DFT results

We ran r²SCAN on Co substituting for Si at the (112)[1-10] Σ3 symmetric tilt grain boundary in fluorite-type CoSi2 (substituting on the most compressed Si site, one antisite atom per 1.04 nm²) (remark: not checked against measurements; the antisite atom relaxes over 1 Å off that site) and found that its segregation energy from a substitutional site in bulk CoSi2 (negative if bound) is 0.04 eV.